Calculated properties

[harmonic transition-state theory on optB88-vdW//rev-vdW-DF2] the reaction MoOBr2* → MoBr2* + O* on Mo(321) (remark: the same calculation in rev-vdW-DF2 missed its lab check on barriers; further bonds break past the saddle): log10 of the reverse rate constant in s⁻¹ at 300 °C, per site at unit coverages = 5.6